DFT results

compound & symmetry & method & result \\
\hline
trigonal Rb3NaCr2Cl9 & P-3m1, No. 164 & HSE06 & magnitude of the largest Cr magnetic moment within atomic spheres 3.12 Bohr magnetons \\
orthorhombic LaCuZn & Pnma, No. 62 & r2SCAN & CIELAB lightness 83; redness (a*) -3; yellowness (b*) 6; CIE 1976 a,b chroma 7 \\
rhombohedral Mg2Ti2Pt3 & R3m, No. 160 & r2SCAN & reflectivity (450 nm) 42 %; reflectivity (550 nm) 52 %; reflectivity (633 nm) 60 %; reflectivity (650 nm) 61 % \\
Ca5In4Al & P4/mmm & r2SCAN & formation enthalpy -0.50 eV per atom \\
orthorhombic C10H8N2O5 & Ima2, No. 46 & r²SCAN+rVV10 & ⟨V_Bader⟩(C) 8.7 Å³; ⟨V_Bader⟩(H) 3.7 Å³; ⟨V_Bader⟩(O) 17.5 Å³; ⟨V_Bader⟩(N) 14.8 Å³ \\
orthorhombic CaIrSi2 & Cmcm, No. 63 & r2SCAN & Ca 3d partial density of states at the Fermi level per eV per Ca atom 0.29; Ir 5d partial density of states at the Fermi level per eV per Ir atom 0.39; Si 3p partial density of states at the Fermi level per eV per Si atom 0.31 \\
K2Sr2NpO6 & C2/m & r²SCAN+U & oxygen 2p occupation number per atom 4.9; band center ε_2p − E_VBM of occupied O states -1.51 eV \\
tetragonal TiCuGa2 & P4/mmm, No. 123 & r2SCAN & real permittivity ε′ at 633 nm 7.6; ε″(633 nm) 17 \\
orthorhombic strontium lanthanum gallate & Cmcm, No. 63 & r²SCAN+SOC & bandgap (r2SCAN, SOC included) 3.82 eV \\
monoclinic Na2PuSbSe4 & P2/m, No. 10 & r²SCAN+rVV10 & hole mass along the b-axis 9.4 m_0; mh* (5° from a) 12 m_0 \\
monoclinic Li3Cd2RhO6 & C2/m, No. 12 & HSE06 & computed smallest direct band-gap energy Eg,dir 0.75 eV \\
monoclinic Y5Se2S5 & C2/m, No. 12 & r2SCAN & elastic modulus c44 23.2 GPa; elastic modulus c55 36.4 GPa; elastic modulus c66 51.3 GPa; elastic modulus c15 -4.6 GPa; elastic modulus c25 -2.8 GPa; elastic modulus c35 7.3 GPa \\
rhombohedral YMg2Au2Zn2 & R-3m, No. 166 & r2SCAN & ħω_p 5.43 eV; root-mean-square Fermi velocity 7.04 ×10⁵ m/s; resistivity–mean free path product (ρλ) 12.8 ×10⁻¹⁶ Ω m²; lowest Drude plasma frequency 4.12 eV; largest intraband plasma frequency 5.98 eV; ρ0λ along the best axis 11.0 ×10⁻¹⁶ Ω m² \\
Nb2Cr4Si3C3 & C2/c & r2SCAN & density of states at the Fermi energy 0.54 per eV per atom \\
C26H20N2O8 & P-1 & r²SCAN+rVV10 & formation enthalpy -0.31 eV per atom \\
tetragonal PbCd2F8 & I-42m, No. 121 & r2SCAN & electron density-of-states effective mass 0.42 m_0; conduction-band effective DOS at 300 K 6.8e+18 per cm³; E_CB2 − E_CB1 4.79 eV; effective mass of a hole (m*h) 4.0 m_0; density-of-states mass md* for holes 8.7 m_0; effective valence band density of states (300 K) 6.4e+20 per cm³ \\